First-principles data

PtCu3Ag2 (#164)
functional: EAM (force field)
minimum optical phonon frequency ω_min at the Γ point (imaginary modes negative): 38.20 cm^-1

Ga5PAs4 (#160)
functional: PET-OMAD-S+D3(BJ) (machine-learned potential)
minimum optical phonon frequency ω_min at the Γ point (imaginary modes negative): 40.88 cm^-1
Tr(κ_L)/3 at 300 K: 26.83 W/mK
basal-plane (⊥ c) lattice thermal conductivity at T = 300 K: 29.09 W/mK
directionally averaged lattice thermal conductivity at 300 K without isotope scattering: 27.25 W/mK
experimental value: GaP0.2As0.8 (alloy, F-43m): thermal conductivity 0.2 W/(cm K) (polycrystal, 273 K, Te-, Se- or Si-doped, n = 2-4e18 cm-3)

Hg2GeSiAs4 (#82), uniaxial strain ∥ [001]: +2%
functional: r²SCAN
minimum optical phonon frequency ω_min at the Γ point (imaginary modes negative): 27.04 cm^-1

SnZr3STe7 (#156), -1.2% equibiaxial strain in (0001)
functional: r²SCAN+rVV10
minimum optical phonon frequency ω_min at the Γ point (imaginary modes negative): 13.81 cm^-1

Ni5SiP (#123)
functional: MACE-MPA-0 (machine-learned potential)
minimum optical phonon frequency ω_min at the Γ point (imaginary modes negative): 127.3 cm^-1

HfZr2 (#191)
functional: LDA
minimum optical phonon frequency ω_min at the Γ point (imaginary modes negative): 84.84 cm^-1

Co3Ge (Pm-3m)
functional: HSE06
minimum optical phonon frequency ω_min at the Γ point (imaginary modes negative): 178.8 cm^-1

PtS2 (P63mc)
functional: rVV10
minimum optical phonon frequency ω_min at the Γ point (imaginary modes negative): 27.42 cm^-1

CaRuPb2O6 (#148)
functional: SevenNet-l3i5 (machine-learned potential)
minimum optical phonon frequency ω_min at the Γ point (imaginary modes negative): 59.84 cm^-1

Nb2WMo (#225)
functional: PBEsol
minimum optical phonon frequency ω_min at the Γ point (imaginary modes negative): 178.6 cm^-1
electron-phonon coupling constant λ: 0.264
electron MFP at 300 K: 16.75 nm

AgI (silver(I) iodide) (#164)
functional: r²SCAN+D3(BJ)
minimum optical phonon frequency ω_min at the Γ point (imaginary modes negative): 34.51 cm^-1

YSbO2S (#156)
functional: PBEsol
minimum optical phonon frequency ω_min at the Γ point (imaginary modes negative): 92.45 cm^-1
one-third of the trace of the high-frequency dielectric tensor: 8.107
static refractive index n(0) averaged over directions: 2.847
linear birefringence (e-ray index minus o-ray index): -0.023

TiTaCu2 (Fm-3m)
functional: PBEsol
minimum optical phonon frequency ω_min at the Γ point (imaginary modes negative): 128.7 cm^-1

AsGa3N4 (#160), constrained to the InGa3N4 lattice
functional: PBEsol
minimum optical phonon frequency ω_min at the Γ point (imaginary modes negative): -63.89 cm^-1

ScGaSb2Te6 (#160)
functional: r²SCAN+rVV10
minimum optical phonon frequency ω_min at the Γ point (imaginary modes negative): -42.84 cm^-1

Pt6Al2B (#225)
functional: PET-MAD-S 1.6 (machine-learned potential)
minimum optical phonon frequency ω_min at the Γ point (imaginary modes negative): -30.80 cm^-1